V2CGa in P63/mmc / PBEsol / intrinsic resistivity at 300 K: 18.2 μΩ·cm
Ti3VC2 in R-3m / PBEsol / intrinsic resistivity at 300 K: 40.8 μΩ·cm
cubic Cu2Pt in #227 / r2SCAN / intrinsic resistivity at 300 K: 4.9 μΩ·cm
cubic MgZnIn in #216, constrained to the MgAuIn lattice / PBEsol / intrinsic resistivity at 300 K: 6.8 μΩ·cm
hexagonal MgPt2 in #189 / r2SCAN / intrinsic resistivity at 300 K: 8.2 μΩ·cm
RuRh2Pt in I-4m2 / r2SCAN / intrinsic resistivity at 300 K: 9.0 μΩ·cm
tetragonal Mo3Rh2Cu3 in #115 / r2SCAN / intrinsic resistivity at 300 K: 32.9 μΩ·cm
tetragonal W5Nb3 in #115 / r2SCAN / intrinsic resistivity at 300 K: 52.3 μΩ·cm